- W-Fe-Bi compound WFeBi2 [C2/m]: r2SCAN+rVV10 theoretical bandgap 0.0 eV
- Y4MnFe2GaO12 [P21/c]: r²SCAN largest atom-resolved magnetic moment 3.82 Bohr magnetons, μ0M 0.00 T, magnetic energy difference ΔE = E_other − EFM (lowest-energy other order) -140 meV per magnetic atom
- aluminum tungsten nitride AlW3N5 [Pmn21]: r²SCAN formation enthalpy -0.7 eV atom⁻¹
- magnesium molybdenum oxide MgMo2O4 [P2/m]: r2SCAN+U theoretical bandgap 2.0 eV
- Co6BeSi12 [C2/m], double counting: fixed, bands: r2scan, kelvin: 600: r2SCAN+DMFT at 600 K with a fixed double counting share of the density of states projected onto magnetic ions at the poorer gap edge in dynamical mean-field theory (0 if there is no gap or a wide band sets it) 0.00 %
- rubidium magnesium titanium telluride Rb4MgTi4Te9 [R3m], double counting: fixed, kelvin: 600: PBEsol+DMFT at 600 K with a fixed double counting, paramagnetic DMFT gap in the paramagnetic phase 0.0 eV, mass renormalisation factor within DMFT 2.20, γ per formula unit (DMFT) 159.2 mJ/(mol K²), largest long-lived local moment along one axis in paramagnetic DMFT 0.95 Bohr magnetons, largest instantaneous local magnetic moment along one axis from DMFT 1.67 Bohr magnetons
- Al2TiO4 [Fd-3m]: r2SCAN+U bulk elastic modulus 196 GPa
- Y2ZnGeO6 [P-1]: r²SCAN theoretical smallest valence-to-conduction band separation at the same k-point 3.83 eV